- zirconium ditelluride [P-3m1], isolated sheet, 4 layers: PBE+D3(BJ) cleaving energy 0.62 J m⁻²